With r2SCAN+rVV10, we obtain for Nb4CuAgAl6 [C2/m] a DOS near E_F (about ±0.4 eV) of 0.417 states/eV per atom.
With HSE06, we obtain for InGa2P2As [Cm] an average electron effective mass of 0.09 m₀.
With LDA, we obtain for Sn₂Au₅ [P4/mmm] a DOS near E_F (about ±0.2 eV) of 0.281 states/eV per atom.
With LDA, we obtain for Al₄PAs₃ [I4̄2m] (remark: without LO-TO splitting) a top zone-centre optical mode of 411 cm^-1.
Calculations on Rh5Ru [P4/mmm] with MS-PBEl yield a DOS near E_F (about ±0.2 eV) of 1.094 states/eV per atom.
With HSE06, we obtain for BiIn₂SbS₆ [Pmn2₁] ((100) biaxial strain, ε = +0.75%) (remark: without LO-TO splitting) a top zone-centre optical mode of 341 cm^-1.
Calculations on baddeleyite-type NbNO [P2₁/c] (+1.5% biaxial (010) strain at constant perpendicular cell length) with OFR2 yield an E_strain of 7.833 meV/atom and a half-trace of the in-plane stress tensor (compression negative) of 8.004 GPa.
With LDA+U, we obtain for VGaO₄ [F4̄3m] (remark: doubtful) a harmonic average of the effective mass of holes over crystal directions of 2.875 m₀.
With PBEsol, we obtain for W₃TiTa [I4mm] a formation energy from the elements of -0.06 eV/atom.
With HSE06, we obtain for BeZnSi₂As₄ [I4̄] a computed energy gap of 1.76 eV.
Calculations on LaYPtGe [Amm2] with r2SCAN yield a mean atomic volume of 24.7 Å^3/atom.
Calculations on Zn₄YCd [P6/mmm] (in the MgYZn₄ lattice) with HISS yield a DOS near E_F (about ±0.2 eV) of 0.373 states/eV per atom.